DFT results

crystal; case; theory; remark; E(slab with both reactants co-adsorbed) − E(slab) − ΣE(isolated molecules) [eV]
SiO2(101) surface in the α-cristobalite phase with a silanol number of 4.9 OH/nm² (single silanols); etch step (*CH2)SiF2(CH3) + HF(g) + NH3(g) → *CH3 + NH3(g) + SiF3(CH3)(g) (HF breaking the last Si-C back bond, with NH3 as the proton's relay), lateral cell size: 1.63 nm²; rev-vdW-DF2//r²SCAN+rVV10; "not checked against measurements; a lower adsorbed state, with the proton already passed, may exist"; -1.47